DFT results

formula & symmetry & system & method & remark & result \\
\hline
K3WS4 (potassium tungsten sulfide) & I-43m & - & MACE-MPA-0 (machine-learned potential) & without LO-TO splitting & highest phonon wavenumber at q = 0 (without LO–TO splitting) 391 cm-1 \\
Pd-Ag-Sn compound PdAg4Sn & C2/m & - & mBEEF & doubtful: it includes the strain energy of another functional's geometry & formation enthalpy -0.1 eV per atom \\
LaAg2SnGe (lanthanum silver tin germanide) & I4mm & Si(Ge), 1 out of 5 & r2SCAN & - & cell length a 4.460 Å; c-axis lattice parameter 11.39 Å; average distance from the dopant site to its 5 nearest neighbors 2.578 Å; lattice volume change on a per-atom basis -0.538 % \\
KTlCl4 & I41/a & (001) surface, 7.5 Å film & r2SCAN & - & E_surf 0.1 J m⁻² \\
Y-Ga compound YGa3 & Pm-3m & Ga(Y) (q = 0), 32-atom simulation cell, Y-rich chemical potentials & PBEsol & - & defect formation energy 4.0 eV \\
CsI2Br & Pnma & Br(i) (q = 0), cell size N_atoms = 32 & r2SCAN & - & maximum host-atom displacement 0.433 Å \\
Co-Pt-Cu compound CoPt2Cu4 & P1 & - & r2SCAN & - & N(E) within ~0.4 eV of EF 0.483 states/eV per atom; degree of spin polarisation around EF -35.99 %; maximum local spin moment 1.995 μ_B \\
Al3Cu2CoZrScLi & Pm & - & HSE06 & doubtful: the cell and its end members may not have kept one structure & energy of mixing ΔE_mix (reference states: Sc2ZrCoCu2Al3 and Li2ZrCoCu2Al3, both in space group Amm2) 36.06 meV per atom \\
Pd4Pt4Si & Cm & - & SOGGA & doubtful: the cell and its end members may not have kept one structure & energy of mixing ΔE_mix (reference states: Pd8Si and Pt8Si, both in space group I4/mmm) -18.26 meV per atom \\
modified-fluorite RuO2 & - & - & vdW-DF-cx & - & N(E) within ~0.4 eV of EF 0.555 states/eV per atom \\
ordered CdS0.5Te0.5 & Pmc21 & - & HISS+SOC & - & calculated band gap 1.7 eV \\
Li2H4O2BrI & Pmm2 & neutral H vacancy (site 1 of 2), 40-atom cell & PBEsol & - & total magnetization of the cell 1 μ_B; maximum local spin moment 0.342 μ_B \\
Cs2GeAs2 & Ibam & Ba(Cs), doped with 12.5% barium & mBEEF & - & calculated energy gap between occupied and unoccupied states 0.231 eV \\
Hf3S2Te4 & P3m1 & I substituting for Te (site 1 of 4), 1 in 16 & HISS & - & N(E) within ~0.4 eV of EF 0.167 states/eV per atom \\
V-Rh compound V3Rh7 & C2/m & - & SevenNet-l3i5 (machine-learned potential) & doubtful: it relaxed to a cell whose proportions differ from the given one's by over 8% & volume per atom 14 Å³ per atom \\
Cd3MgS3Se & Cm & V(S) (q = 0) (next to 4 Cd), cell size N_atoms = 48 & HSE06 & - & calculated largest Eg near the Fermi energy 2.629 eV; calculated energy gap between occupied and unoccupied states 2.629 eV \\
AlPSiS & - & S(P) (q = 0) in a sheet, cell size N_atoms = 48 & r²SCAN+D4 & doubtful & E_vac − E_CBM 4.3 eV \\
KAgF3 (potassium silver fluoride) & Pnma & (100) surface plane, 12.3-Å-thick slab & r²SCAN+SOC & doubtful: it includes the strain energy of another functional's geometry & E_surf 0.3 J m⁻² \\
Zr-Mo-Au compound Zr2MoAu & P4/mmm & - & PBEsol & - & N(E) within ~0.2 eV of EF 0.788 states/eV per atom; average Fermi velocity 3.974 10⁵ m/s; Voigt–Reuss–Hill shear modulus 40.18 GPa; Young's modulus E in the Hill approximation 110.9 GPa; stiffness matrix element C11 231.6 GPa; stiffness matrix element C12 131.4 GPa \\
CoCuAl3 & R3m & - & PBEsol+DMFT & - & maximum long-time d-shell magnetic moment in the paramagnetic phase 0.417 μ_B; maximum instantaneous local moment of a d shell 1.454 μ_B; quasiparticle mass enhancement 1.486 \\
MgCd2Zn5O8 (magnesium cadmium zinc oxide) & Pm & - & r2SCAN & - & cell length a 5.717 Å; length of lattice vector b 3.307 Å; c-axis lattice parameter 10.85 Å \\
Sr2Zn4Ga3Ge (strontium zinc gallium germanide) & C222 & In(Ga) (4-fold site), 1 out of 9 & BEEF-vdW & doubtful: it includes the strain energy of another functional's geometry & energy of substitution 0.3 eV \\
Rh-Pd compound Rh8Pd & I4/mmm & V(Rh) (q = 0) (next to 1 Pd and 11 Rh), 27-atom simulation cell, Rh-rich chemical potentials & PBEsol & - & defect formation energy 2.1 eV \\
Y2BiO2 (yttrium bismuth oxide) & I4/mmm & In(Bi), 1 out of 5 & LDA & doubtful: it includes the strain energy of another functional's geometry & energy of substitution 1.3 eV \\